First-principles data

Within MACE-MPA-0 (machine-learned potential), a palladium substitutional on rhodium (Pd_Rh) in intermetallic SrRhAuGa2 (Cmme) (on 1 of 6 sublattice sites) is found to have a substitution energy of -0.13 eV.
Pb substituting for Al (site 7 of 7) in Ti5Al11 (P4mm) (1 in 22) was studied in OFR2 (remark: doubtful: it includes the strain energy of another functional's geometry), where its substitution energy equals 1.62 eV.
Within r2SCAN+D3(BJ), an aluminum substitutional on gallium (Al_Ga) (site 2 of 6) in Ga3P2As (P3m1) (on 1 of 24 sublattice sites) (remark: doubtful: it includes the strain energy of another functional's geometry) is found to have a substitution energy of -0.39 eV.
A silicon substitutional on cadmium (Si_Cd) in orthorhombic cadmium orthostannate (on 1 of 8 sublattice sites) was studied in SevenNet-l3i5+D3(BJ) (machine-learned potential), where its substitution energy equals -0.38 eV.
Pb substituting for Sn in Na3Sn2F6Cl (R-3c) (1 in 4) was studied in HSE06 (remark: doubtful: it includes the strain energy of another functional's geometry), where its substitution energy equals 0.03 eV.
Within TM, a tin substitutional on aluminum (Sn_Al) (site 1 of 3) in intermetallic Sr2MgIn3Al4 (P-4m2) (on 1 of 16 sublattice sites) (remark: doubtful: it includes the strain energy of another functional's geometry) is found to have a substitution energy of -0.14 eV.
Cl substituting for S in RhBiS2 (R-3m) (1 in 14) was studied in r²SCAN, where its substitution energy equals 0.07 eV.
Within MACE-MPA-0 (machine-learned potential), a lanthanum substitutional on yttrium (La_Y) in intermetallic YHfCo4 (F-43m) (on 1 of 4 sublattice sites) is found to have a substitution energy of 0.80 eV.
A silicon substitutional on gallium (Si_Ga) (site 2 of 4) in InGa2AsSb2 (P3m1) (on 1 of 12 sublattice sites) was studied in MS1 (remark: doubtful: it includes the strain energy of another functional's geometry), where its substitution energy equals 1.25 eV.
Within PET-OMat-S (machine-learned potential), a tin substitutional on bismuth (Sn_Bi) in intermetallic YZrBi (I4/mmm) (on 1 of 10 sublattice sites) is found to have a substitution energy of -0.14 eV.
Within vdW-DF-cx, Cu substituting for Zn in LaPt4Zn (Cmmm) (1 in 6) (remark: doubtful: it includes the strain energy of another functional's geometry) is found to have a substitution energy of 0.80 eV.
Within r2SCAN+SOC, a sulfur substitutional on selenium (S_Se) in silver copper indium selenide (AgCuIn2Se4) (I-42m) (on 1 of 16 sublattice sites) (remark: doubtful: it includes the strain energy of another functional's geometry) is found to have a substitution energy of -0.13 eV.
A tin substitutional on silicon (Sn_Si) in scandium palladium aluminum silicide (Sc3PdAl3Si2) (P31m) (on 1 of 6 sublattice sites) was studied in AM05 (remark: doubtful: it includes the strain energy of another functional's geometry), where its substitution energy equals 0.91 eV.
An yttrium substitutional on lanthanum (Y_La) in intermetallic Ca3LaPd4 (P4/mmm) (on 1 of 4 sublattice sites) was studied in r2SCAN+SOC (remark: doubtful: it includes the strain energy of another functional's geometry), where its substitution energy equals -0.26 eV.
Within PBEsol, a cadmium substitutional on cobalt (Cd_Co) (site 1 of 2) in iron cobalt nickel selenide (FeCo2NiSe6) (R3) (on 1 of 6 sublattice sites) is found to have a substitution energy of 0.82 eV.
Within PET-OMat-S (machine-learned potential), a germanium substitutional on tin (Ge_Sn) in SrSnTeO6 (P312) (on 1 of 6 sublattice sites) is found to have a substitution energy of -0.05 eV.